Crystal  System  Theory  Remark  Areal number density of film Hf to electrode Si contacts [per nm²]  Minimum Hf(film)–Si(electrode) interatomic distance d_min [Å]  Average Hf–Si contact length (Hf in the film, Si in the electrode) [Å]
short-circuited CoSi2/o-Hf0.5Zr0.5O2/CoSi2 heterostructure (polar Pca2_1 phase, Si-terminated electrodes, all layers (001)-oriented)  8 cation planes thick, ordered alloy, fluorite-type CoSi2 strained to fit the film, abrupt single-domain model, polarization counted from cubic fluorite, at the interface that the polarization points away from  r²SCAN+rVV10  not checked against measurements; the electrode is strained by up to 5.1%  11.4  3.20  3.32